First-principles data

Compound	System	Method	Remark	Result
OH-terminated amorphous SiO2 (4.1 OH nm⁻²)	reaction O-[C4H12NSi]* + Hf(MeCp)2Me2 → O-Hf(MeCp)2Me* + [C4H12NSi]Me (Hf(MeCp)2Me2 = dimethylbis(methylcyclopentadienyl)hafnium) at a full inhibitor layer of bis(dimethylamino)dimethylsilane (bound by SiMe2(NMe2)2 + H* → SiC4H12N* + C2H7N; 2.1 per nm²), less one molecule per cell,, 1.45 nm² cell, gas at 10 Pa	transition-state theory on rev-vdW-DF2//r2SCAN+rVV10	not checked against measurements; a higher saddle may lie on the way; from a constrained structure, not a true saddle; one patch of a glass that a learned potential made; the reference layer relaxed to a lower form; the slab has a lower form; the true top may be higher; with estimated vibrations	log10(r_net / s⁻¹) per site at 150 °C, competing reactions neglected -27.8; log10(r_net / s⁻¹) per site at 250 °C, competing reactions neglected -23.0; log10(r_net / s⁻¹) per site at 350 °C, competing reactions neglected -19.7
amorphous Si3N4 with 4.3 NH2 and 4.3 NH per nm²	reaction [CH3O3S]* + Ru(tmm)(CO)3 → [CH3O3S]Ru(tmm)(CO)2* + CO (Ru(tmm)(CO)3 = tricarbonyl(trimethylenemethane)ruthenium) at a full inhibitor layer of methanesulfonic acid (bound by MeSO3H + NH2* → CH3SO3* + NH3; 3.4 per nm²), less one molecule per cell,, 1.16 nm² cell, gas at 10 Pa	transition-state theory on rev-vdW-DF2//r2SCAN+rVV10	not checked against measurements; an unconfirmed saddle; its edge-sharing tetrahedra may be unusually reactive; one patch of a glass that a learned potential made; the slab has a lower form; with estimated vibrations	log10(r_net / s⁻¹) per site at 150 °C, competing reactions neglected -16.6; log10(r_net / s⁻¹) per site at 250 °C, competing reactions neglected -13.5; log10(r_net / s⁻¹) per site at 350 °C, competing reactions neglected -11.3
pristine Ru(0001)	reaction Hf(NMe2)4 → C8H23HfN4* + H* (by C-H scission; Hf(NMe2)4 = tetrakis(dimethylamido)hafnium) at a full inhibitor layer of pyridine (bound by pyridine → pyridine*; 2.5 per nm²), 1.57 nm² cell, gas at 10 Pa	transition-state theory on rev-vdW-DF2//r2SCAN+rVV10	not checked against measurements; an unconfirmed saddle; assumes that the H is carried off; the inhibitors move aside, over an unknown barrier; with estimated vibrations	log10(r_net / s⁻¹) per site at 150 °C, competing reactions neglected -9.7; log10(r_net / s⁻¹) per site at 250 °C, competing reactions neglected -9.1; log10(r_net / s⁻¹) per site at 350 °C, competing reactions neglected -8.7
amorphous Al2O3 with 7.2 OH per nm²	reaction O-[C2H6ClSi]* + MoO2Cl2 → O-MoOCl2(O[C2H6ClSi])* at a full inhibitor layer of dichlorodimethylsilane (bound by SiMe2Cl2 + H* → SiC2H6Cl* + HCl; 3.6 per nm²), less one molecule per cell,, 1.11 nm² cell, gas at 10 Pa	transition-state theory on ωB97M-V//r2SCAN+rVV10	not checked against measurements; one patch of a glass that a learned potential made; the product can fall back, so it assumes a further step that takes 1 s; the slab has a lower form; with estimated vibrations	log10(r_net / s⁻¹) per site at 250 °C, competing reactions neglected -4.3; log10(r_net / s⁻¹) per site at 400 °C, competing reactions neglected -6.2; log10(r_net / s⁻¹) per site at 550 °C, competing reactions neglected -7.6
pristine W(110)	reaction HfCl4 → HfCl3* + Cl* at a full inhibitor layer of CF3COOH (bound by CF3COOH → C2OF3* + O* + ½ H2; 3.4 per nm²), less one molecule per cell,, 1.48 nm² cell, gas at 10 Pa	transition-state theory on optB88-vdW//r2SCAN+rVV10	not checked against measurements; an unconfirmed saddle; the product can fall back, so it assumes a further step that takes 1 s; with estimated vibrations	log10(r_net / s⁻¹) per site at 150 °C, competing reactions neglected 4.2; log10(r_net / s⁻¹) per site at 250 °C, competing reactions neglected 3.1; log10(r_net / s⁻¹) per site at 350 °C, competing reactions neglected 0.4
amorphous HfO2 with 6.7 OH per nm²	reaction O-[C5H13O2Si]* + HfCp2Me2 → O-Hf(C5H5)2Me* + [C5H13O2Si]Me* (HfCp2Me2 = bis(cyclopentadienyl)dimethylhafnium) at a full inhibitor layer of trimethoxy(propyl)silane (bound by Si(nPr)(OMe)3 + H* → SiC5H13O2* + CH4O; 2.5 per nm²), less one molecule per cell,, 1.19 nm² cell, gas at 10 Pa	transition-state theory on HSE06-D3(BJ)//r2SCAN+rVV10	not checked against measurements; an unconfirmed saddle; one patch of a glass that a learned potential made; the product can fall back, so it assumes a further step that takes 1 s; with estimated vibrations	log10(r_net / s⁻¹) per site at 150 °C, competing reactions neglected -17.6; log10(r_net / s⁻¹) per site at 250 °C, competing reactions neglected -14.7; log10(r_net / s⁻¹) per site at 350 °C, competing reactions neglected -13.3